{"compound": "orthorhombic PbV3C", "space_group": "Cmcm", "method": "PET-OMAD-S (machine-learned potential)", "shear modulus (Hill average) [GPa]": 56.47, "Young's modulus (Hill average) [GPa]": 149.8, "Poisson's ratio (Hill average)": 0.326, "longitudinal speed of sound in a polycrystal [km/s]": 4.977, "transverse speed of sound in a polycrystal [km/s]": 2.527, "elastic Debye temperature [K]": 350.1}
{"compound": "CuGe4", "space_group": "P3121", "method": "SevenNet-0 (machine-learned potential)", "shear modulus (Hill average) [GPa]": 13.49, "Young's modulus (Hill average) [GPa]": 38.03, "elastic constant C11 [GPa]": 87.36, "elastic constant C12 [GPa]": 60.89, "elastic constant C13 [GPa]": 62.43, "elastic constant C33 [GPa]": 82.55}
{"compound": "tetragonal BeZn3N2O", "space_group": "P4/mmm", "method": "HISS", "shear modulus (Hill average) [GPa]": 47.29, "Young's modulus (Hill average) [GPa]": 129.6, "elastic constant C11 [GPa]": 303.7, "elastic constant C12 [GPa]": 71.96, "elastic constant C13 [GPa]": 110.8, "elastic constant C33 [GPa]": 307.0}
{"compound": "hexagonal Zr3W2N5", "space_group": "P-6m2", "method": "PET-OMat-S (machine-learned potential)", "shear modulus (Hill average) [GPa]": 169.3, "Young's modulus (Hill average) [GPa]": 420.3, "elastic constant C11 [GPa]": 505.3, "elastic constant C12 [GPa]": 129.6, "elastic constant C13 [GPa]": 154.9, "elastic constant C33 [GPa]": 553.4}
{"compound": "NaHSe", "space_group": "P21/m", "method": "DFT-PBEsol", "shear modulus (Hill average) [GPa]": 7.20, "Young's modulus (Hill average) [GPa]": 19.30, "Poisson's ratio (Hill average)": 0.340, "longitudinal speed of sound in a polycrystal [km/s]": 3.127, "transverse speed of sound in a polycrystal [km/s]": 1.541}
{"compound": "monoclinic Hg5Mg2S5Se2", "space_group": "Cm", "method": "PET-OMat-S (machine-learned potential)", "shear modulus (Hill average) [GPa]": 16.02, "Young's modulus (Hill average) [GPa]": 43.23, "Poisson's ratio (Hill average)": 0.349, "longitudinal speed of sound in a polycrystal [km/s]": 3.377, "transverse speed of sound in a polycrystal [km/s]": 1.626, "elastic Debye temperature [K]": 181.8}
{"compound": "tetragonal InAlNi2Ta2", "space_group": "P-4m2", "method": "DFT-PBEsol", "shear modulus (Hill average) [GPa]": 85.67, "Young's modulus (Hill average) [GPa]": 219.5, "elastic constant C11 [GPa]": 281.4, "elastic constant C12 [GPa]": 118.1, "elastic constant C13 [GPa]": 102.7, "elastic constant C33 [GPa]": 295.3}
{"compound": "KLaO2", "space_group": "P63/mmc", "system": "at 10 GPa", "method": "DFT-r2SCAN", "shear modulus (Hill average) [GPa]": 46.32, "Young's modulus (Hill average) [GPa]": 122.3, "elastic constant C11 [GPa]": 210.1, "elastic constant C12 [GPa]": 99.31, "elastic constant C13 [GPa]": 72.51}
{"compound": "CaAg6Sn2", "space_group": "P4/mmm", "method": "MACE-MPA-0 (machine-learned potential)", "shear modulus (Hill average) [GPa]": 12.08, "Young's modulus (Hill average) [GPa]": 33.88, "elastic constant C11 [GPa]": 84.74, "elastic constant C12 [GPa]": 26.44, "elastic constant C13 [GPa]": 60.01, "elastic constant C33 [GPa]": 81.51}
{"compound": "rhombohedral HgS", "space_group": "R3m", "system": "on the lattice of CdS", "method": "Stillinger-Weber (force field)", "shear modulus (Hill average) [GPa]": 24.29, "Young's modulus (Hill average) [GPa]": 65.43, "elastic constant C11 [GPa]": 105.6, "elastic constant C12 [GPa]": 56.51, "elastic constant C13 [GPa]": 51.62, "elastic constant C33 [GPa]": 110.5}
{"compound": "monoclinic Al2InYN4", "space_group": "C2/m", "method": "PET-OMat-S (machine-learned potential)", "shear modulus (Hill average) [GPa]": 105.3, "Young's modulus (Hill average) [GPa]": 265.6, "Poisson's ratio (Hill average)": 0.262, "longitudinal speed of sound in a polycrystal [km/s]": 7.453, "transverse speed of sound in a polycrystal [km/s]": 4.235, "elastic Debye temperature [K]": 628.5}
{"compound": "rock-salt NpTe", "method": "PET-OMat-S (machine-learned potential)", "shear modulus (Hill average) [GPa]": 15.65, "Young's modulus (Hill average) [GPa]": 43.15, "elastic constant C11 [GPa]": 151.9, "elastic constant C12 [GPa]": 12.88, "elastic constant C44 [GPa]": 1.56, "Poisson's ratio (Hill average)": 0.379}
{"compound": "Pd12InSn2", "space_group": "I4/m", "method": "PET-OMAD-S (machine-learned potential)", "shear modulus (Hill average) [GPa]": 48.06, "Young's modulus (Hill average) [GPa]": 132.0, "elastic constant C11 [GPa]": 228.9, "elastic constant C12 [GPa]": 146.3, "elastic constant C13 [GPa]": 148.4, "elastic constant C33 [GPa]": 214.6}
{"compound": "trigonal Sn2TiLu3N2", "space_group": "P3m1", "method": "PET-OMat-S (machine-learned potential)", "shear modulus (Hill average) [GPa]": 67.41, "Young's modulus (Hill average) [GPa]": 166.6, "elastic constant C11 [GPa]": 187.0, "elastic constant C12 [GPa]": 63.37, "elastic constant C13 [GPa]": 60.20, "elastic constant C33 [GPa]": 204.3}
{"compound": "SrVI4", "space_group": "P2/m", "method": "r²SCAN+D3(BJ)", "shear modulus (Hill average) [GPa]": 8.49, "Young's modulus (Hill average) [GPa]": 21.42, "largest spin moment on one atom [μB]": 2.679, "Poisson's ratio (Hill average)": 0.262}
{"compound": "Mo2Al3", "space_group": "I4/mmm", "method": "MACE-MPA-0 (machine-learned potential)", "shear modulus (Hill average) [GPa]": 49.55, "Young's modulus (Hill average) [GPa]": 134.7, "elastic constant C11 [GPa]": 209.0, "elastic constant C12 [GPa]": 192.0, "elastic constant C13 [GPa]": 97.08, "elastic constant C33 [GPa]": 246.5}
{"compound": "ilmenite SnZnO3", "method": "PET-MAD-S 1.6 (machine-learned potential)", "shear modulus (Hill average) [GPa]": 53.39, "Young's modulus (Hill average) [GPa]": 145.0, "elastic constant C11 [GPa]": 310.9, "elastic constant C12 [GPa]": 154.6, "elastic constant C13 [GPa]": 99.32, "elastic constant C33 [GPa]": 233.9}
{"compound": "orthorhombic Zn2V5Hf3", "space_group": "Amm2", "method": "PET-OMat-S (machine-learned potential)", "shear modulus (Hill average) [GPa]": 33.32, "Young's modulus (Hill average) [GPa]": 91.02, "Poisson's ratio (Hill average)": 0.366, "longitudinal speed of sound in a polycrystal [km/s]": 4.112, "transverse speed of sound in a polycrystal [km/s]": 1.892, "elastic Debye temperature [K]": 249.7}
{"compound": "orthorhombic CoMg2O3", "space_group": "Immm", "method": "rigid-ion Morse (force field)", "remark": "not the ground state", "shear modulus (Hill average) [GPa]": 98.71, "Young's modulus (Hill average) [GPa]": 247.0, "highest zone-centre vibration of the computed cell [cm⁻¹]": 685.5, "Poisson's ratio (Hill average)": 0.251, "longitudinal speed of sound in a polycrystal [km/s]": 8.111, "transverse speed of sound in a polycrystal [km/s]": 4.676}
{"compound": "tetragonal NiPdPtFe", "space_group": "I-4m2", "method": "SevenNet-l3i5 (machine-learned potential)", "shear modulus (Hill average) [GPa]": 71.93, "Young's modulus (Hill average) [GPa]": 191.9, "elastic constant C11 [GPa]": 252.6, "elastic constant C12 [GPa]": 159.7, "elastic constant C13 [GPa]": 164.2, "elastic constant C33 [GPa]": 251.4}
{"compound": "trigonal TlSrO6I", "space_group": "P312", "method": "DFT-PBEsol", "shear modulus (Hill average) [GPa]": 33.90, "Young's modulus (Hill average) [GPa]": 89.36, "elastic constant C11 [GPa]": 169.5, "elastic constant C12 [GPa]": 100.3, "elastic constant C13 [GPa]": 47.34, "elastic constant C33 [GPa]": 84.24}
{"compound": "trigonal Sn2Si5C", "space_group": "P3m1", "method": "MACE-MPA-0 (machine-learned potential)", "shear modulus (Hill average) [GPa]": 17.92, "Young's modulus (Hill average) [GPa]": 49.27, "elastic constant C11 [GPa]": 74.69, "elastic constant C12 [GPa]": 46.20, "elastic constant C13 [GPa]": 64.71, "elastic constant C33 [GPa]": 133.9}
{"compound": "tetragonal FeCuSb", "space_group": "P4/nmm", "method": "PET-OMat-S (machine-learned potential)", "shear modulus (Hill average) [GPa]": 43.08, "Young's modulus (Hill average) [GPa]": 111.8, "elastic constant C11 [GPa]": 138.2, "elastic constant C12 [GPa]": 87.12, "elastic constant C13 [GPa]": 54.70, "elastic constant C33 [GPa]": 160.7}
{"compound": "hexagonal TiHfP", "space_group": "P-62m", "method": "PET-MAD-S 1.6 (machine-learned potential)", "shear modulus (Hill average) [GPa]": 74.03, "Young's modulus (Hill average) [GPa]": 188.9, "elastic constant C11 [GPa]": 234.5, "elastic constant C12 [GPa]": 81.48, "elastic constant C13 [GPa]": 107.7, "elastic constant C33 [GPa]": 200.9}